Computed values

With r2SCAN, we obtain for an In atom (bonded to 5 O; 3.78 Å from the defect) at an O vacancy (charge +2; the missing O was bonded to 2 In and 2 Zn; nearest metals In at 2.4 Å, Zn at 2.4 Å, In at 2.4 Å, Zn at 2.5 Å and Zn at 3.2 Å) in a-InGaZnO₄ (cooling rate 270 K/ps) (remark: such values missed their lab check, which had only other elements; a learned potential made the glass) a quadrupole coupling C_Q of ¹¹⁵In of 335 MHz and a field-gradient asymmetry η of 0.53.